Calculated properties

crystal  space group  system  method  result
K3AlBi2  Ibam  -  r2SCAN+rVV10  electron density of states mass 0.12 m_e; effective density of conduction states at 300 K 9.9e+17 per cm³; distance to the next conduction band 1.04 eV; hole mass 1.4 m_e; hole density of states mass 2.0 m_e; effective density of valence states at 300 K 7.3e+19 per cm³
EuSnF7  P21  -  DFT (r2SCAN)  electrons per atom (filled shells, Eu 5d) 0.9; band centre from the valence band top (filled shells, Eu 5d) -3.24 eV; electrons per atom (filled shells, Eu 4f) 6.1; band centre from the valence band top (filled shells, Eu 4f) -0.57 eV; electrons per atom (filled shells, Sn 5s) 0.5; band centre from the valence band top (filled shells, Sn 5s) -6.67 eV
CoSiO3  Pbca  -  r2SCAN+U  mean electron mass 38.00 m_e
intermetallic Au4ZnGa  No. 36  -  DFT (r2SCAN)  permittivity at 633 nm (ε1) -20; permittivity at 633 nm (ε2) 20
intermetallic Mg3MnCo8  No. 160  -  DFT (r2SCAN)  plasma frequency 5.62 eV; rms Fermi velocity 4.93 ×10⁵ m/s; resistivity times mean free path 9.97 ×10⁻¹⁶ Ω m²; lowest plasma frequency 5.14 eV; highest plasma frequency 5.85 eV; resistivity times mean free path along best axis 9.05 ×10⁻¹⁶ Ω m²
intermetallic HfIr2  No. 141  -  DFT (r2SCAN)  energy of formation -0.9 eV/atom
intermetallic Ca3Mg4  No. 176  -  DFT (r2SCAN)  interband ε2 (3 eV) 3.1; interband ε2 (5 eV) 2.7
TlKPo2  No. 140  -  r2SCAN+rVV10  states at Fermi level with spin-orbit coupling 0.12 per eV per atom
Li4Ir2GaSi  P-4m2  -  DFT (r2SCAN)  unscreened plasma energy of free electrons 6.47 eV; least unscreened plasma energy over polarisations 6.24 eV; lowest plasmon 17.76 eV; plasmonic quality −ε1/ε2 at 633 nm 0.65; sunlight absorbed by an opaque piece 29 %; daylight through a 10 nm film 30 %
intermetallic CaLa6Mg2  No. 12  -  DFT (r2SCAN)  energy of formation 0.0 eV/atom
Li2TlReBr8  P-1  -  r2SCAN+rVV10  mean electron mass 2.60 m_e
ThIr5  P6/mmm  193Ir Mössbauer spectrum  DFT (r2SCAN)  mean isomer shift against Ir metal 0.79 mm/s